{"compound": "B2 titanium nickelide", "space_group": "Pm-3m", "method": "TPSS", "electronic DOS in a window of about ±0.2 eV centered on the Fermi energy [states/eV per atom]": 1.372, "average Fermi velocity [10⁵ m/s]": 3.448}
{"compound": "KCaWNbO6", "space_group": "F-43m", "system": "at 10 GPa", "method": "DFT-r2SCAN", "a-axis length [angstrom]": 7.821, "volumetric mass density [g/cc]": 6.275, "mean NN distance [angstrom]": 2.105, "shortest bond length from W to its first coordination sphere [angstrom]": 1.935, "maximum first-shell W–neighbour separation r_max [angstrom]": 1.935, "(V − V0)/V0 [%]": -4.311}
{"compound": "FeInO3", "space_group": "R32", "method": "DFT-PBEsol", "volumetric mass density [g/cc]": 6.442, "mean NN distance [angstrom]": 2.023, "a-axis length [angstrom]": 5.274, "cell parameter along the c axis [angstrom]": 14.04, "avg. NN distance at the In site (6 neighbors) [angstrom]": 2.188}
{"compound": "Sn4Ge2Se3Te3", "space_group": "P3m1", "system": "+4.5% shear strain between [0001] and [11-20]", "method": "DFT-PBEsol", "mean NN distance [angstrom]": 2.850, "shortest bond length from Te to its first coordination sphere [angstrom]": 2.828, "maximum first-shell Te–neighbour separation r_max [angstrom]": 3.346}
{"compound": "WN", "space_group": "F-43m", "method": "DFT (LDA)", "electronic DOS in a window of about ±0.2 eV centered on the Fermi energy [states/eV per atom]": 0.873, "energy relative to the WC-type phase [meV per atom]": 355.5}
{"compound": "KAgF2", "space_group": "P-3m1", "method": "HSE06@PBE", "calculated minimum direct energy gap [eV]": 3.865}
{"compound": "ZrSSe", "system": "free-standing 2D crystal, +2% biaxial strain in its plane", "method": "SevenNet-l3i5+D3(BJ) (machine-learned potential)", "wavenumber of the lowest-lying optical phonon at the Brillouin zone centre (negative if imaginary) [1/cm]": 115.8}
{"compound": "K2VNbO6", "space_group": "P4/mmm", "method": "DFT-PBEsol", "remark": "doubtful: the gap is so narrow that the bands may be crossed or inverted", "calculated minimum direct energy gap [eV]": 0.734}
{"compound": "hafnium zirconate (HfZrO4)", "space_group": "I41/a", "system": "+1.5% uniaxial strain along [001], other dimensions held", "method": "DFT-PBE", "electron effective mass [m_0]": 0.90}
{"compound": "InGaCl2Br2", "space_group": "C2/m", "system": "+2% biaxial strain in the (100) plane", "method": "rev-vdW-DF2", "a-axis length [angstrom]": 11.47, "b [angstrom]": 3.776, "cell parameter along the c axis [angstrom]": 8.335, "volumetric mass density [g/cc]": 4.161, "mean NN distance [angstrom]": 2.613, "shortest bond length from In to its first coordination sphere [angstrom]": 3.282}
{"compound": "fcc cobalt metal", "experimental value": "saturation moment per atom 1.7 μB (fcc, bulk phase value)", "method": "DFT-PBE", "net magnetic moment μ [μB per atom]": 1.66}
{"compound": "T2-Mo5B2Si", "system": "-1.2% biaxial strain in the (001) plane", "method": "DFT-PBEsol", "electronic DOS in a window of about ±0.4 eV centered on the Fermi energy [states/eV per atom]": 0.602, "strain energy [meV per atom]": 5.413, "average in-plane stress (tensile positive) [GPa]": -5.973}
{"compound": "HfSnS4", "space_group": "P-3m1", "method": "PBE+rVV10L", "calculated minimum direct energy gap [eV]": 1.594}
{"compound": "ThCr2Si2-type BaNi2As2", "system": "+2.25% biaxial strain in the (001) plane", "method": "DFT-PBEsol", "average volume per atom [Å^3/atom]": 19.7}
{"compound": "TiMoS3Se", "space_group": "P3m1", "system": "+1.5% biaxial strain in the (0001) plane", "method": "GFN1-xTB (tight binding)", "remark": "doubtful: it relaxed to a cell whose proportions differ from the given one's by over 8%", "electronic DOS in a window of about ±0.4 eV centered on the Fermi energy [states/eV per atom]": 0.529, "strain energy [meV per atom]": 4.210, "average in-plane stress (tensile positive) [GPa]": 2.364}
{"compound": "SrCaNb2O6", "space_group": "Fm-3m", "method": "DFT-PBEsol", "remark": "without LO-TO splitting", "highest Γ-point phonon frequency [1/cm]": 792}